First-principles data

compound & space group & system & functional & remark & equilibrium activation energy of diffusion by Ru vacancies, from its most stable site (Ru-rich) [eV] & equilibrium activation energy of diffusion by Ti vacancies, from its most stable site (Ru-rich) [eV] & equilibrium activation energy of diffusion by Ru vacancies, from its most stable site (Ti-rich) [eV] & equilibrium activation energy of diffusion by Ti vacancies, from its most stable site (Ti-rich) [eV] \\
\hline
intermetallic RuTi & Pm-3m, cubic & Co dissolved, element-rich limits at μ$_i$ = μ$_i$(pure element) or where a vacancy formation energy reaches zero, other compounds neglected & optB86b-vdW on r²SCAN geometries & the same calculation in r2SCAN missed its lab check; this route is in doubt & 6.85 & 4.78 & 5.05 & 9.10 \\